a-InGaZnO4 obtained at a quenching rate of 3 K ps⁻¹, In atom (neighbours O at 2.10, 2.11, 2.19, 2.26, 2.32 and 2.51 Å; nearest metal Ga at 3.22 Å; 4.41 Å from the defect) at interstitial H (charge 0; as H on metal; nearest metals Zn at 1.7 Å, Zn at 1.8 Å, Ga at 2.9 Å, Zn at 3.4 Å and Zn at 3.5 Å) | LAK on r2SCAN geometries (remark: a learned potential made the glass; the isotropic part lacks core polarization; this form is never the stable one in HSE06) | isotropic hyperfine parameter a for In-115: -71.3 MHz | principal hyperfine parameter A_ii of ¹¹⁵In (smallest in magnitude): -67.0 MHz | principal hyperfine parameter A_ii of ¹¹⁵In (second largest in magnitude): -72.8 MHz | ¹¹⁵In hyperfine interaction along the principal axis of strongest coupling: -74.1 MHz